Computed values

| crystal | case | theory | remark | ⁷¹Ga quadrupole coupling C_Q (eQV_zz/h) [MHz] |
|---|---|---|---|---|
| amorphous Ga-Zn oxide (Ga:Zn = 2:1) | Ga atom (bonded to 4 O; 2.48 Å from the defect) at interstitial H (charge +1; as a hydroxyl; nearest metals Ga at 2.4 Å, Zn at 2.5 Å, Ga at 2.5 Å, Ga at 2.6 Å and Zn at 3.3 Å) | LAK on r²SCAN geometries | such values missed their lab check; a learned potential made the glass; the sign means little, as η is near 1 | -10.8 |